DFT results

crystal, symmetry, system, method, remark, VBM depth below vacuum [eV]
HoNbO4, C2/c, (010) surface, r2SCAN, 4f levels left out, 7.82
RuLaCa2O6, Pc, (010) slab, r2SCAN, -, 5.37